First-principles data

Q: What does ωB97X-D3(BJ) give for gaseous MnCp(CO)2(PF3) (name: dicarbonyl(cyclopentadienyl)(trifluorophosphine)manganese)?
A: The shortest Mn-C distance (center to ligand) is 1.792 Å, the longest Mn-C distance (center to ligand) is 2.130 Å, the Mn-P distance is 2.074 Å, the C-Mn-C angle is 94 degrees, the C-Mn-Cp angle is 123 degrees and the C-Mn-P angle is 92 degrees.